Calculated properties

When an O atom (bonded to 3 In and 1 Zn; 3.85 Å from the defect) at an O vacancy holding one H (charge -1; as H on metal; the missing O was bonded to 3 In and 1 Ga; nearest metals In at 2.0 Å, Ga at 2.1 Å, In at 2.2 Å, In at 2.2 Å and Zn at 3.3 Å) in amorphous In-Ga-Zn oxide (In:Ga:Zn = 3:1:2) is calculated with HSE06 on r2SCAN geometries (remark: such values missed their lab check; a learned potential made the glass; it may ionize in a larger cell; metals trap two of the electrons, and in HSE06 such forms are almost never as stable as charge +1), the ¹⁷O quadrupole coupling constant (C_Q) is 3.58 MHz.

When an O atom (bonded to 2 In and 1 Ga; 2.92 Å from the defect) at an O vacancy holding one H (charge +1; as H on metal; the missing O was bonded to 2 In and 2 Ga; nearest metals Ga at 1.8 Å, Ga at 2.6 Å, In at 2.7 Å, Ga at 3.5 Å and Ga at 3.5 Å) in amorphous ternary oxide containing indium and gallium in a mole ratio of 2 to 1 is calculated with LAK on r2SCAN geometries (remark: such values missed their lab check; a learned potential made the glass; includes a lasting rearrangement of the glass), the ¹⁷O quadrupole coupling constant (C_Q) is 4.97 MHz.

We ran r2SCAN on an O atom (bonded to 1 In and 2 Ga; 2.96 Å from the defect) at interstitial H (charge -1; as a hydroxyl; nearest metals Ga at 2.3 Å, Ga at 2.8 Å, Ga at 2.8 Å, Ga at 2.8 Å and Ga at 3.2 Å) in amorphous ternary oxide containing indium and gallium in a mole ratio of 1 to 5 (remark: such values missed their lab check; a learned potential made the glass; the structure isn't a minimum in HSE06; metals trap two of the electrons, and in HSE06 such forms are almost never as stable as charge +1) and found that its ¹⁷O quadrupole coupling constant (C_Q) is 5.29 MHz and its EFG tensor asymmetry is 0.59.

When an O atom (bonded to 2 In and 2 Ga at 2.00 to 2.36 Å) in amorphous ternary oxide containing indium and gallium in a mole ratio of 1 to 1 (defect-free, quenched sample 6) is calculated with LAK on r2SCAN geometries (remark: such values missed their lab check; a learned potential made the glass), the ¹⁷O quadrupole coupling constant (C_Q) is -3.26 MHz.

When an O atom (bonded to 3 In and 1 Zn; 3.17 Å from the defect) at an O vacancy holding one H (charge -1; as H on metal; the missing O was bonded to 1 In, 1 Ga and 2 Zn; nearest metals Ga at 1.7 Å, Zn at 1.9 Å, Zn at 1.9 Å, In at 2.6 Å and Ga at 3.2 Å) in non-crystalline In–Ga–Zn oxide with [In]:[Ga]:[Zn] = 4:2:3 is calculated with LAK on r2SCAN geometries (remark: such values missed their lab check; a learned potential made the glass; metals trap two of the electrons, and in HSE06 such forms are almost never as stable as charge +1), the ¹⁷O quadrupole coupling constant (C_Q) is 2.91 MHz.

When an O atom (bonded to 2 Ga and 1 Zn; 3.11 Å from the defect) at an O vacancy (charge +2; the missing O was bonded to 2 Ga and 1 Zn; nearest metals Ga at 3.0 Å, Zn at 3.0 Å, Ga at 3.0 Å, Ga at 3.0 Å and Ga at 3.7 Å) in amorphous ternary oxide containing gallium and zinc in a mole ratio of 1 to 1 is calculated with LAK on r2SCAN geometries (remark: such values missed their lab check; a learned potential made the glass; includes a lasting rearrangement of the glass), the ¹⁷O quadrupole coupling constant (C_Q) is 4.67 MHz.

We ran r2SCAN with semicore states on an O atom (bonded to 2 In and 1 Ga at 1.89 to 2.20 Å) in amorphous ternary oxide containing indium and gallium in a mole ratio of 3 to 1 (defect-free, quenched sample 8) (remark: such values missed their lab check; a learned potential made the glass) and found that its ¹⁷O quadrupole coupling constant (C_Q) is 4.87 MHz.

We ran r2SCAN on an O atom (bonded to 2 In and 1 Zn; to 3 In and 1 Zn without the defect; 2.40 Å from the defect) at interstitial H (charge -1; as a hydroxyl; nearest metals In at 2.6 Å, In at 2.7 Å, In at 3.2 Å, In at 3.2 Å and In at 3.4 Å) in amorphous ternary oxide containing indium and zinc in a mole ratio of 1 to 1 (remark: such values missed their lab check; a learned potential made the glass; it may ionize in a larger cell; metals trap two of the electrons, and in HSE06 such forms are almost never as stable as charge +1) and found that its ¹⁷O quadrupole coupling constant (C_Q) is 3.31 MHz and its EFG tensor asymmetry is 0.66.

When an O atom (bonded to 2 In and 2 Zn; 3.85 Å from the defect) at an O vacancy with one H 2.7 Å away (charge -1; as H on metal; the missing O was bonded to 1 In and 2 Zn; the metals nearest to the vacant site are Zn at 1.2 Å, Zn at 1.8 Å, In at 2.3 Å, Ga at 2.9 Å and Ga at 2.9 Å) in InGaZnO4 with an amorphous structure is calculated with LAK on r2SCAN geometries (remark: such values missed their lab check; a learned potential made the glass; metals trap two of the electrons, and in HSE06 such forms are almost never as stable as charge +1), the ¹⁷O quadrupole coupling constant (C_Q) is 3.30 MHz.

We ran r2SCAN with semicore states on an O atom (bonded to 2 In and 2 Ga at 1.88 to 2.30 Å) in non-crystalline In–Ga–Zn oxide with [In]:[Ga]:[Zn] = 1:2:1 (defect-free, quenched sample 7) (remark: such values missed their lab check; a learned potential made the glass) and found that its ¹⁷O quadrupole coupling constant (C_Q) is -2.90 MHz.

We ran LAK on r2SCAN geometries on an O atom (bonded to 1 In and 2 Ga at 1.84 to 2.14 Å) in non-crystalline In–Ga–Zn oxide with [In]:[Ga]:[Zn] = 2:3:1 (defect-free, quenched sample 8) (remark: such values missed their lab check; a learned potential made the glass) and found that its ¹⁷O quadrupole coupling constant (C_Q) is 5.04 MHz.

When an O atom (bonded to 3 In and 1 Zn at 2.03 to 2.35 Å) in non-crystalline In–Ga–Zn oxide with [In]:[Ga]:[Zn] = 10:1:1 (defect-free, quenched sample 6) is calculated with LAK on r2SCAN geometries (remark: such values missed their lab check; a learned potential made the glass), the ¹⁷O quadrupole coupling constant (C_Q) is 1.36 MHz.

We ran LAK on r2SCAN geometries on an O atom (bonded to 2 Ga at 1.81 to 1.82 Å) in non-crystalline In–Ga–Zn oxide with [In]:[Ga]:[Zn] = 1:3:2 (defect-free, quenched sample 8) (remark: such values missed their lab check; a learned potential made the glass) and found that its ¹⁷O quadrupole coupling constant (C_Q) is -4.47 MHz.

We ran r2SCAN on an O atom (bonded to 3 Ga; to 3 Ga and 1 Zn without the defect; 2.28 Å from the defect) at interstitial H (charge -1; as a hydroxyl; nearest metals Ga at 2.4 Å, Zn at 2.4 Å, Zn at 2.5 Å, Ga at 3.0 Å and Ga at 3.4 Å) in amorphous ternary oxide containing gallium and zinc in a mole ratio of 2 to 1 (remark: such values missed their lab check; a learned potential made the glass; metals trap two of the electrons; includes a lasting rearrangement of the glass) and found that its ¹⁷O quadrupole coupling constant (C_Q) is 4.75 MHz and its EFG tensor asymmetry is 0.53.

We ran HSE06 on r2SCAN geometries on an O atom (bonded to 3 Zn; 3.14 Å from the defect) at an O vacancy holding one H (charge +1; as H on metal; the missing O was bonded to 1 Ga and 3 Zn; nearest metals Zn at 1.8 Å, Zn at 1.9 Å, Zn at 2.8 Å, Ga at 3.0 Å and Zn at 3.2 Å) in amorphous ternary oxide containing gallium and zinc in a mole ratio of 1 to 2 (remark: such values missed their lab check; a learned potential made the glass; includes a lasting rearrangement of the glass; the sign means little, as η is near 1) and found that its ¹⁷O quadrupole coupling constant (C_Q) is 4.21 MHz.

We ran LAK on r2SCAN geometries on an O atom (bonded to 3 In; 3.57 Å from the defect) at an O vacancy holding two H (charge +2; as one H on metal and a hydroxyl; the missing O was bonded to 4 In; nearest metals In at 1.9 Å, In at 2.0 Å, In at 2.4 Å, In at 2.6 Å and In at 3.3 Å) in amorphous ternary oxide containing indium and zinc in a mole ratio of 2 to 1 (remark: such values missed their lab check; a learned potential made the glass; includes a lasting rearrangement of the glass) and found that its ¹⁷O quadrupole coupling constant (C_Q) is 4.14 MHz.